SnGeSb4Te2S6 (Cm) / rev-vdW-DF2 / mixing enthalpy with respect to Cm SnGeSb$_{4}$Te$_{8}$ and Cm SnGeSb$_{4}$S$_{8}$: -5.898 meV atom⁻¹